Computed values

crystal & symmetry & system & functional & 50% thermal conductivity accumulation frequency [cm⁻¹] & 90% thermal conductivity accumulation frequency [cm⁻¹] \\
\hline
Ga₃PSe₃ & Pmn2₁ & 600 K & r²SCAN & 45 & 103 \\